DFT results

Calculations on Sc on Al's site next to Ti on Al's site in wurtzite AlN [P63mc] (charge -1, spin 1, about Cs symmetry, nucleus: N with 2 Al at 1.81 Å, 1 Ti at 2.03 Å and 1 Sc at 2.05 Å, 2.03 Å from the atom with the most spin) with DD-PBE0 on HSE06 geometries yield an a_iso(¹⁴N) of -3.18 MHz, a ¹⁴N anisotropic hyperfine constant b (A∥ = a + 2b) of -0.67 MHz, a ¹⁴N quadrupole coupling constant e²qQ/h of 0.78 MHz and a site spin magnetisation (Voronoi-cell integration) of 0.049 electrons.

With DD-PBE0 on HSE06 geometries, we obtain for a Co substitutional on B (Co_B) in BN (boron nitride) [F-43m] (charge +1, spin 1/2, about Cs symmetry, nucleus: N with 4 B at 1.54 to 1.57 Å, 3.97 Å from the atom with the most spin) an a_iso(¹⁴N) of 4.22 MHz, a ¹⁴N anisotropic hyperfine constant b (A∥ = a + 2b) of 0.93 MHz, a ¹⁴N quadrupole coupling constant e²qQ/h of -0.29 MHz and a site spin magnetisation (Voronoi-cell integration) of 0.014 electrons.

Calculations on a defect pair of a Mn substitutional on Ga and Li at an interstitial site (Mn_Ga–Li_i) in hexagonal gallium nitride (charge 0, spin 5/2, about Cs symmetry, nucleus: N with 1 Li at 1.94 Å, 3 Ga at 1.94 to 1.95 Å and 1 Mn at 2.15 Å, 2.15 Å from the atom with the most spin) with r2SCAN on HSE06 geometries (remark: in a test radical the isotropic part was over 25% off the all-electron value) yield an a_iso(¹⁴N) of 3.77 MHz and a ¹⁴N anisotropic hyperfine constant b (A∥ = a + 2b) of 0.43 MHz.